DFT results

Task: estimate the PBEsol result for cubic ordered Hf0.75Zr0.25C (space group Pm-3m, #221).
Answer: mean density of states in a window of roughly ±0.2 eV centred on E_F 0.131 states/eV per atom